the first transition state in the aqueous cleavage of the Al-O bond of Al(OH)2(H2O)-OSi(OH)3 (a cluster model of a silicate of Al) by oxalic acid, 3 further explicit waters, etchant at 1 mol/L, a path on which the metal first binds the new group; at this point: Al-O forms | B3LYP-D4/C-PCM | magnitude of the imaginary wavenumber: 92 cm⁻¹
4H-CSi (P6_3mc), Al replacing Si neighboring Cl replacing C (Al_Si–Cl_C), 4H polytype, charge +1, spin 1/2, on the hexagonal site of C and the hexagonal site of Si, about Cs symmetry, nucleus: C with 4 Si at 1.88 to 1.89 Å, 4.39 Å from the atom with the most spin | r2SCAN on HSE06 geometries | integrated spin magnetization in the atom's Voronoi volume: 0.015 electrons
HfO2(-111) (monoclinic, clean surface), gain peak (mostly the symmetric C-H stretch of CH3 bonded to Si; the higher in wavenumber of 2 such) in the infrared difference spectrum (after less before, reacting groups only, field normal to the surface, 20 cm-1 line width) of the step SiMe3Cl → SiMe3* + Cl*, 1.3 nm² cell | r2SCAN+rVV10 (remark: not checked against measurements; the product may have lower forms) | ΔI_IR gained per cell (equal-height single line): 1.8 km/mol
solid Cu(C8H23Si3)(C11H20N2) (C8H23Si3 has SMILES CC[Si-]([Si](C)(C)C)[Si](C)(C)C, C11H20N2 has SMILES CC(C)(C)n1[c-][n+](C(C)(C)C)cc1), molecular crystal, space group P-1, 2 formula units per primitive cell | r2SCAN-D4//rev-vdW-DF2 (remark: the same calculation in rev-vdW-DF2 missed its lab check on differences between like compounds) | vibrationless sublimation energy Δ_subE at 0 K: 134.0 kJ mol⁻¹ | solid-to-gas enthalpy change at 298 K: 130.0 kJ mol⁻¹ | D4 dispersion correction to the static sublimation energy: 91.8 kJ mol⁻¹